DFT results

formula & case & theory & remark & result \\
\hline
M-phase (P21/c) Hf$_{0.5}$Zr$_{0.5}$O$_2$ (001) film with 2 layers of metal ions and vacuum on both sides & Hf and Zr in alternate planes, bare & r2SCAN+rVV10 & the same calculation in HSE06 missed its lab check; it may have no barrier to the lower form; only metastable; the k-mesh can miss a band edge & ionization energy from the bulk VBM at the surface with the higher vacuum level 7.37 eV; bulk-referenced ionization potential on the side with the lower vacuum level 7.28 eV \\
M-phase (P21/c) HfO$_2$ ($\bar{1}$11) film with 5 layers of metal ions and vacuum on both sides & with 2 H2O taken up on each face per 44 Å² cell & one-shot HSE06 on r2SCAN+rVV10 orbitals and geometries & not checked against measurements; sensitive to the arrangement of H; the k-mesh can miss a band edge & mean ionization potential (IP) of the top and bottom surfaces 7.26 eV; EA (average of both surfaces) 1.42 eV; calculated band gap (counting any surface states) 5.84 eV \\
substrate-free alpha-Al$_2$O$_3$ film (R$\bar{3}$c corundum) with (11$\bar{2}$0) orientation and 6 layers of cations & indexed on a 4.8 × 4.8 × 13.0 Å cell, with 2 NH3 taken up on each face per 36 Å² cell & one-shot HSE06 on r2SCAN+rVV10 orbitals and geometries & this method missed its lab check; sensitive to the arrangement of H; the k-mesh can miss a band edge & ionisation energy I from bulk E$_v$ (mean of top and bottom faces) 6.33 eV \\
freestanding ZrO$_2$ membrane with (010) faces and 8 cation layers, derived from the polar oIII polymorph (Pca2_1) & polar axis c, in-plane lattice relaxed, with areas as cut, bare & r2SCAN+rVV10 & not checked against measurements; the k-mesh can miss a band edge & mean ionization potential (IP) of the top and bottom surfaces 7.43 eV; EA (average of both surfaces) 3.32 eV; calculated band gap (counting any surface states) 4.11 eV \\